Computed values

ωB97X-D3(BJ) run on gaseous SiPhF2⁺, singlet, cation of: difluoro(phenyl)silicon finished: zero-point vibrational energy (ZPVE) = 2.693 eV
ωB97X-D3(BJ) run on gaseous SeMe(NCO), name: (isocyanato)(methyl)selenium finished: zero-point vibrational energy (ZPVE) = 1.389 eV, lowest normal-mode frequency (harmonic) = 28 cm^-1, max. harmonic vib. freq. = 3200 cm^-1
ωB97X-D3(BJ) run on gaseous SeBr4⁺, doublet, rearranged, cation of: selenium tetrabromide finished: zero-point vibrational energy (ZPVE) = 0.086 eV, max. harmonic vib. freq. = 356 cm^-1
ωB97X-D3(BJ) run on gaseous TiCpMe2, name: (cyclopentadienyl)dimethyltitanium finished: zero-point vibrational energy (ZPVE) = 4.155 eV
ωB97X-D3(BJ) run on gaseous TeH(CF3), name: hydrido(trifluoromethyl)tellurium finished: zero-point vibrational energy (ZPVE) = 0.562 eV, lowest normal-mode frequency (harmonic) = 139 cm^-1, max. harmonic vib. freq. = 2218 cm^-1
ωB97X-D3(BJ) run on gaseous CrF5⁻, triplet, anion of: chromium pentafluoride finished: zero-point vibrational energy (ZPVE) = 0.310 eV, lowest normal-mode frequency (harmonic) = 142 cm^-1, max. harmonic vib. freq. = 755 cm^-1
ωB97X-D3(BJ) run on gaseous InFCl2⁺, doublet, cation of: dichlorofluoroindium finished: zero-point vibrational energy (ZPVE) = 0.106 eV
ωB97X-D3(BJ) run on gaseous SiMe2(NEtMe)⁺, singlet, cation of: (ethylmethylamido)dimethylsilicon finished: zero-point vibrational energy (ZPVE) = 5.096 eV
ωB97X-D3(BJ) run on gaseous BiOCl⁺, doublet, cation of: chlorooxobismuth finished: zero-point vibrational energy (ZPVE) = 0.074 eV
ωB97X-D3(BJ) run on gaseous Si(NMe2)2(OMe), name: bis(dimethylamido)(methoxo)silicon finished: zero-point vibrational energy (ZPVE) = 5.694 eV
ωB97X-D3(BJ) run on gaseous Sn(OH)2⁺, doublet, cation of: dihydroxotin finished: zero-point vibrational energy (ZPVE) = 0.700 eV, lowest normal-mode frequency (harmonic) = 162 cm^-1, max. harmonic vib. freq. = 3810 cm^-1
ωB97X-D3(BJ) run on gaseous TeBr, name: tellurium monobromide finished: zero-point vibrational energy (ZPVE) = 0.018 eV, ω_e = 291 cm^-1